{"formula": "thermal ALD of Ir on Ir(111) from Ir(C2H4)2(acac), then CH3CH2OH", "case": "doses: 10 Pa for 2 s then 100 Pa for 10 s, with 5 s purges, acac: acetylacetonate", "xc": "a mean-field microkinetic model on RPBE//rev-vdW-DF2 (worse than guessing on published processes)", "remark": "this model missed its lab check; the model has no sink for the precursor's carbon, so any that stays limits growth; no growth of Ir; that may be false, as this functional puts deposition too far uphill", "net areal density of Ir atoms added per cycle at 100 °C [atoms/nm²]": 0.00, "net areal density of Ir atoms added per cycle at 200 °C [atoms/nm²]": 0.00, "net areal density of Ir atoms added per cycle at 300 °C [atoms/nm²]": 0.00, "net areal density of Ir atoms added per cycle at 400 °C [atoms/nm²]": 0.00}